DFT results

| Formula | Symmetry | Method | B_0 [GPa] |
|---|---|---|---|
| hexagonal W₃B₂C₂ | P6₃/mmc, #194 | r2SCAN | 366 |
| orthorhombic ScAlTe₃ | Cmc2₁, #36 | r2SCAN | 20 |